First-principles data

According to optB88-vdW//rev-vdW-DF2, TiCpCl adsorbed on Si-terminated TiSi(210) (axes b < c < a) (remark: the same calculation in rev-vdW-DF2 missed its lab check) has a formation energy (reference phases: Ti(s), CH4(g), HCl(g), H2(g)) of 1.68 eV.